DFT results

ErIr3B in Pm-3m
functional: r²SCAN
remark: 4f moments left out
net magnetization: 0.00 μB/atom

CaMgAl4C4 in P-3m1
functional: r²SCAN
enthalpy of formation: -0.27 eV/atom

Ba3O2 in R-3m
functional: r2SCAN+rVV10
enthalpy of formation: -2.19 eV/atom

Ru2TaO6 in P42/mnm
functional: r²SCAN
density ρ: 8.03 g cm⁻³
formation energy with respect to competing phases: 43 meV/atom
E_coh: 6.03 eV/atom
DOS(E_F): 0.18 per eV per atom

Th8C4O in P3m1
functional: r²SCAN
enthalpy of formation: -0.71 eV/atom

MgHf3N4 in Pm-3m, face: (5 1 1)
functional: r²SCAN
mean surface energy of the equilibrium morphology: 1.61 J m-2
Wulff area fraction of the main facet family: 100 %
flatness of the equilibrium crystal shape: 1
elongation of the Wulff shape: 1
ECS sphericity: 0.81
formation energy of a 5 nm nanoparticle: -1.657 eV/atom

MgAl2SnN4 in I-4
functional: r²SCAN
density ρ: 4.38 g cm⁻³
formation energy with respect to competing phases: 38 meV/atom
E_coh: 4.94 eV/atom

Sr3SnSe3S in R3m
functional: a fit to the RPA's screening (on r2SCAN's bands)
inverse screening length: 1.17 Å⁻¹

Mg6NbSb2N9 in C2/m
functional: HSE06
calculated band gap with SOC: 2.81 eV

TlLaO3 in Pnma
functional: PBEsol
net magnetization: 0.00 μB/atom

Cs3HgInTeS3 in P21/c, (10-1) surface
functional: r²SCAN
E_vac − E_VBM: 4.21 eV

CsAlGeO4 in P2_1
functional: r²SCAN
net magnetization: 0.00 μB/atom